When Mn2Co3PtNi2 (space group Pmm2) is calculated with MACE-MPA-0 (machine-learned potential), the lowest optical phonon at the zone centre (negative if imaginary) is 111.3 cm⁻¹.